Computed values

Ca3AsPO8 (space group R3m), +2% uniaxial strain along [11-20] by PBEsol → theoretical Eg^dir 4.321 eV